Within harmonic transition-state theory on rev-vdW-DF2, the fragmentation of surface-bound Mo(NH2)(PF3)2 into surface-bound Mo(NH2)(PF3) and PF3 on the (001) face of beta-Mo2N terminated by molybdenum and nitrogen (remark: this method missed its lab check on barriers; an earlier saddle may be higher; only an estimate, as no saddle converged) is found to have a log10 of the forward rate constant in s⁻¹ at 200 °C of 11.6, a log10 of the forward rate constant in s⁻¹ at 300 °C of 12.0, a log10 of the forward rate constant in s⁻¹ at 400 °C of 12.3 and a 300 °C reverse rate constant per site at unit coverages, log10(k/s⁻¹) of 10.3. An O atom (bonded to 2 Ga and 1 Zn; 3.85 Å from the defect) (the lower in shift of 2 such) at interstitial H (charge +1; as a hydroxyl; nearest metals Zn at 2.4 Å, Zn at 2.5 Å, Ga at 2.6 Å, Zn at 2.7 Å and Ga at 3.0 Å) in amorphous Ga-Zn mixed oxide with a molar Ga-to-Zn ratio of 2:1 was studied in r²SCAN (remark: not checked against measurements; a learned potential made the glass; includes a lasting rearrangement of the glass; without the cell's charged background, about 0.2 eV higher per unit of positive charge; with the core hole its sign may differ), where its initial-state O 1s core-level binding energy shift relative to the O average in the defect-free film equals -0.10 eV and its initial-state contribution to the O 1s binding energy shift, referenced to the same atom with no defect present equals 0.28 eV. Within GGA-PBEsol, ZB GaN containing 8.33% lithium and 16.7% hafnium (cation basis) (zero external stress, random alloy modelled by one Ga36Hf8Li4N48 SQS) (remark: not checked against measurements) is found to have an energy relative to the wurtzite phase of 73.6 meV per formula unit. RhCl(CO)(a) → RhCl(a) + CO(a) on the rhodium (100) surface was studied in rev-vdW-DF2 (remark: this method puts whole depositions too far uphill), where its reaction energy with each species adsorbed separately equals 0.10 eV. Within r2SCAN+rVV10, the reaction AsH3(g) + Cl* → AsH2* + HCl(g) (exchange with a surface group; the two bonds swap partners) at a surface Ge atom on chlorine-terminated Ge(110) surface (slab model with a 1.36 nm² lateral cell) (remark: not checked against measurements; includes the strain of a crowded layer) is found to have a binding energy before reaction (negative if bound) of -0.21 eV, an E_rxn (separated products vs. separated reactants) of -0.16 eV, a ΔE_rxn from the separated reactants to the adsorbed products, prior to desorption of -0.37 eV and a desorption energy of the gaseous product of 0.21 eV. the aqueous reaction Zr(OH)3-OSi(OH)3 + H3PO4 (Zr–O cleavage, Zr silicate cluster model) (3 extra explicit H2O, [etchant] = 1 M, incoming ligand coordinates to the metal first) was studied in ωB97M-V/SMD//B3LYP-D4 (remark: this method missed its lab check; includes the metal's uptake of water; the metal may hold too few waters; forms with a further bridge, which can be much lower, were left out), where its ΔG‡ for Zr-O bond cleavage via TS3 measured from the separated reactants at 25 °C equals -34.2 kJ mol⁻¹ and its G_rel of the product complex (25 °C, reference: infinitely separated reactants) equals -60.5 kJ mol⁻¹. gaseous Bi(NMe2)3 (name: tris(dimethylamido)bismuth) was studied in binary-encounter-Bethe (BEB) theory on G0W0 levels//ωB97X-D3(BJ) (remark: not checked against measurements), where its electron energy at the ionization cross section maximum equals 70 eV. Within r2SCAN+rVV10//rev-vdW-DF2, the SiCl4 adsorbate on the NiSi(111) slab with mixed Ni–Si termination and a pre-existing adlayer of 1.7 CH2CHCH2 units per nm² (slab area 1.16 × 10⁻¹⁴ cm² per cell) (remark: the same calculation in rev-vdW-DF2 missed its lab check on clean surfaces) is found to have a chemisorption or physisorption energy (negative if bound) of -0.48 eV and a ΔE_ads relative to the clean surface (positive = weaker adsorption) of -0.05 eV. the precursor complex for gas-phase protolysis, Nb(N(CH₃)₂)5 + HCOOH → Nb(N(CH₃)₂)4(HCOO) + HN(CH₃)₂ (2S+1 = 1) was studied in ωB97M-V//ωB97X-D3(BJ) (remark: not checked against measurements), where its H − H(separated reactants) at 298 K equals -40.7 kJ mol⁻¹. Within scalar-relativistic r2SCAN, an isolated pair of neutral Re and Tl atoms (lowest electronic state found, spin-unrestricted) is found to have an expectation value of S² at a separation of 0.45 Å of 2.01, an expectation value of S² at a separation of 0.5 Å of 0.00, an expectation value of S² at a separation of 0.6 Å of 0.00, an expectation value of S² at a separation of 0.7 Å of 0.00, an expectation value of S² at a separation of 0.8 Å of 0.00 and an expectation value of S² at a separation of 0.9 Å of 0.00. Mg incorporated on the Hf sublattice complexed with an interstitial Cu atom in monoclinic HfO2 (charge 0, spin 1/2, about C1 symmetry, nucleus: O with 1 Cu at 1.95 Å and 3 Hf at 2.14 to 2.22 Å, 1.95 Å from the atom with the most spin) was studied in r2SCAN on HSE06 geometries, where its ¹⁷O quadrupole coupling constant equals -3.23 MHz and its Voronoi spin population of the atom equals 0.095 electrons. A Si atom (in SiH3; bonded to 3 H, and to Ge of the surface) of reacted Si2H6 (split into ClH3Si (with Cl from the slab, with no bond to the surface) and SiH3 (on Ge)) on Cl/Si0.5Ge0.5(100)-(2×1) with two Cl per dimer, one on each atom (adsorbate coverage of 0.82 per nm²) was studied in HSE06 ΔSCF on r2SCAN+rVV10 geometries (remark: not checked against measurements; one random arrangement of the alloy; other products may be lower), where its ΔE_B(Si 2p3/2) relative to Si coordinated by 3 H and one Si in Si2H6 gas equals -1.02 eV.